Computed values

At the transition-state theory on r²SCAN+rVV10 level, the reaction [C5H8O2]H* + RuO4 → [C5H8O2]ORuO2(OH)* at a full inhibitor layer of pivalic acid (bound by tBuCOOH + OH* → C5H9O2* + H2O; 2.8 per nm²) on amorphous SiO2 with 4.1 OH per nm² (1.45 nm² cell, gas at 10 Pa) (remark: not checked against measurements; one patch of a glass that a learned potential made; the slab has a lower form; with estimated vibrations) shows a Arrhenius activation energy of the reaction from the adsorbed state (250 °C) of 1.35 eV, a log10 of the prefactor of the reaction from the adsorbed state in s⁻¹ (250 °C) of 12.2, a log10 of the rate constant of the reaction from the adsorbed state in s⁻¹ (250 °C) of -0.8, a log10 of the reverse rate constant in s⁻¹ (250 °C) of -6.2 and a log10 of the reaction probability per collision (250 °C) of -11.8.

At the transition-state theory on r²SCAN+rVV10 level, the reaction N-H* + TiCl4 → N-TiCl3* + HCl at a full inhibitor layer of acetylacetone (enol) (bound by Hacac + NH2* → C5H7O2* + NH3; 3.4 per nm²), less one molecule per cell, on NH2/NH-terminated amorphous Si3N4 (4.3 NH2/nm², 4.3 NH/nm²) (supercell area 1.16 nm², p_gas = 10 Pa) (remark: not checked against measurements; its edge-sharing tetrahedra may be unusually reactive; one patch of a glass that a learned potential made; the slab has a lower form; with estimated vibrations) shows a Arrhenius activation energy of the reaction from the adsorbed state (250 °C) of 2.01 eV, a log10 of the prefactor of the reaction from the adsorbed state in s⁻¹ (250 °C) of 13.1, a log10 of the rate constant of the reaction from the adsorbed state in s⁻¹ (250 °C) of -6.3, a log10 of the reverse rate constant in s⁻¹ (250 °C) of 11.4 and a log10 of the reaction probability per collision (250 °C) of -14.0.